Simulation summary

We ran RPBE+D4 on atomic indium at the coherent boundary between (111)-oriented Cu and two-layer h-BN (areal solute density 1/0.66 nm⁻², commensurate 1:1 surface cells, θ = 0°, ε(BN) = 0.7%, 0.7%) (remark: not checked against measurements; an idealized interface, with no sites tried inside the BN) and found that its segregation energy from a substitutional site in bulk Cu (negative if bound) (most stable site) is -0.97 eV.